Computed values

Within TASK, near-interfacial V_O in an amorphous La2O3/SiO2 bilayer, both layers amorphous (0.3 Å deep in the a-SiO2 layer measured from interface 1, bonded to 2 La and 1 Si) (remark: one site in one model; not converged with the cell's size; the same calculation in HSE06 missed its lab check) is found to have a transition level above valence band of amorphous La2O3 (+2/0) of 2.12 eV.